Calculated properties

| formula | case | theory | remark | nuclear quadrupole coupling constant C_Q of ¹⁷O [MHz] |
|---|---|---|---|---|
| amorphous InGaZnO4 (cooled at 3 K/ps) | O atom (bonded to 1 In, 1 Ga and 1 Zn at 1.82 to 2.03 Å), defect-free, quenched sample 2 | r²SCAN with semicore states | such values missed their lab check; a learned potential made the glass | 5.41 |